Computed values

Task: estimate the HSE06 result for a nitrogen dopant on an oxygen site (NO) in HfTiO₄ (hafnium titanate) (P2/c, no. 13) (site 4g at 0.25 0.44 0.99) (remark: further charges may be stable).
Answer: transition level (+1/+3) above Ev 1.95 eV, transition level (+1/+3) below Ec 2.87 eV, transition level (-1/+1) above Ev 2.00 eV and transition level (-1/+1) below Ec 2.83 eV